{"compound": "orthorhombic Li2NiN", "space_group": "Cmcm, orthorhombic", "system": "double counting: fixed, bands: r2scan, kelvin: 600", "method": "r2SCAN+DMFT at 600 K with a fixed double counting, paramagnetic", "DMFT gap in the paramagnetic phase [eV]": 0.0, "largest screened local moment along one axis from paramagnetic DMFT [Bohr magnetons]": 0.21, "largest equal-time local moment ⟨m_z²⟩^(1/2) from dynamical mean-field theory (DMFT) [Bohr magnetons]": 1.05}
{"compound": "Na4SrLa3Ta2V6O24", "space_group": "R32", "system": "double counting: following, bands: r2scan, kelvin: 600", "method": "r2SCAN+DMFT at 600 K, paramagnetic", "DMFT gap in the paramagnetic phase [eV]": 0.0, "largest equal-time local moment ⟨m_z²⟩^(1/2) from dynamical mean-field theory (DMFT) [Bohr magnetons]": 1.61}